First-principles data

interstitial H near the SiO$_2$ interfaces with the +c and −c polar faces of 4H-SiC (interface model 3), 2.4 Å into the amorphous SiO2 from interface 2, the C face, (000-1), of 4H-SiC against SiO2, bonded to 1 O at charge +1, bonded to 1 O at charge -1 by TASK (remark: one site in one model; one charge is only metastable; includes a wider rearrangement of the stack; its rebonding leaves an atom further out short of a bond; involves a charge that breaks a bond of the interface's own; the H stays a proton, with its electrons on the stack's own atoms; its depth differs with its charge; the same calculation in HSE06 missed its lab check) => transition level above valence band of 4H-SiC (+1/0) -0.33 eV
C interstitial near the Al$_2$O$_3$/4H-SiC(0001) interface, 0.7 Å into the amorphous Al2O3 from interface 1, the Si face, (0001), of 4H-SiC against Al2O3, bonded to 1 C + 3 Si at charge +2, bonded to 4 Si at charge -2 by HSE06 (remark: one site in one model; a metastable level; includes a wider rearrangement of the stack; the defect moves or rebonds away from this site; not converged with the cell's size; this method missed its lab check) => transition level above valence band of 4H-SiC (0/-1) 2.10 eV, transition level below conduction band of 4H-SiC (0/-1) 1.04 eV, transition level above valence band of amorphous Al2O3 (0/-1) 3.68 eV, transition level below conduction band of amorphous Al2O3 (0/-1) 1.76 eV, transition level above valence band of 4H-SiC (-1/-2) 1.00 eV, transition level below conduction band of 4H-SiC (-1/-2) 2.13 eV